Calculated properties

* a rearranged form of amorphous HfO2 with F, after replacing 2.5 O per nm² by 2 F each, 1.20 nm² cell: r²SCAN+rVV10 (remark: a rebuilt layer, which a real surface needn't reach; from a provisional projection; one patch of a glass that a learned potential made; the slab may be too thin) mean ICOHP for F-Hf pairs where the added F binds to 2 Hf -4.03 eV, mean fluorine–hafnium bond order (ICOBI) for added fluorine bound to 2 Hf 0.41